Computed values

## WScN3 (No. 11), (010)-oriented surface, 6.9 Å film
TM results
E_vac − E_VBM: 4.40 eV

## ThCs2I6, (111)-oriented film, about 14 Å thick (on the ordered crystal's own axes), with Br for the outermost I
r²SCAN results
E_vac − E_VBM: 5.98 eV

## ordered Cd0.25Zn0.75O (No. 121), (100)-oriented surface, 7.0 Å film
r²SCAN results
E_vac − E_VBM: 6.52 eV

## AlBa2LiS4 (No. 11), (001)-oriented surface, 15.6 Å film
GGA-PBEsol results
E_vac − E_VBM: 4.13 eV

## SnSi2Ge3 (C2/m), (110) surface, 7.9 Å film, hydrogen-capped
LAK results
E_vac − E_VBM: 4.68 eV

## K2HOBr (P21/m), (010) surface, 8.4 Å film
DFT-LDA results
E_vac − E_VBM: 5.22 eV

## Al3PAs2 (Imm2), (010) surface, 17.9 Å film
PBE0@PBE results
E_vac − E_VBM: 6.19 eV

## AuBa2O2Br (No. 166), (11-20)-oriented surface, 6.4 Å film
SCAN+rVV10 results
E_vac − E_VBM: 3.78 eV

## SnLa2SrO6 (No. 14), (001)-oriented surface, 12.0 Å film
r²SCAN results
E_vac − E_VBM: 5.15 eV

## Ag4SiSe4 (Cm), (010) surface, 8.8 Å film
r²SCAN results
E_vac − E_VBM: 5.66 eV

## In2AsSb (Pmc21), (110) surface, 7.7 Å film
GGA-PBEsol results
E_vac − E_VBM: 4.74 eV

## Zn2BeMgO4 (No. 121), (100)-oriented surface, 11.0 Å film
HSE results
E_vac − E_VBM: 7.11 eV

## Al5P2AsSb2 (Imm2), (100) surface, 6.1 Å film
r²SCAN results
E_vac − E_VBM: 5.36 eV

## AgBSe2 (I-42d), (110) surface, 10.0 Å film
GGA-PBEsol results
E_vac − E_VBM: 5.38 eV

## Al2InSb3 (No. 44), (010)-oriented surface, 6.7 Å film
DFT-LDA results
E_vac − E_VBM: 4.83 eV

## AlNaSe2 (No. 15), (010)-oriented surface, 8.8 Å film
HSE results
E_vac − E_VBM: 6.56 eV

## TaLa2N3O (No. 71), (100)-oriented surface, 5.9 Å film
GGA-PBEsol results
E_vac − E_VBM: 2.84 eV

## potassium tetrafluoropalladate(II) (No. 12), (110)-oriented surface, 5.0 Å film
r²SCAN results
E_vac − E_VBM: 4.67 eV

## CuPt-ordered InP0.5As0.5, (11-20)-oriented surface, 6.3 Å film
r²SCAN results
E_vac − E_VBM: 5.27 eV

## VTe2H (R3m), sheet, 2 layers
HISS results
E_vac − E_VBM: 5.37 eV

## TlLi2Cl3 (No. 71), (010)-oriented surface, 10.2 Å film
GGA-PBEsol results
E_vac − E_VBM: 6.52 eV

## InZnAgSe3 (No. 8), (010)-oriented surface, 4.1 Å film
r²SCAN results
E_vac − E_VBM: 5.70 eV

## Hg2NaRbBr6 (No. 148), (11-20)-oriented surface, 3.6 Å film
r²SCAN results
remark: doubtful: the cells may differ in a second way, such as a distortion that only some of them made, so their differences needn't come from the stated change
E_vac − E_VBM: 6.70 eV

## Pb7S3Se4 (C2/m), (110) surface, 8.3 Å film
r²SCAN results
E_vac − E_VBM: 4.94 eV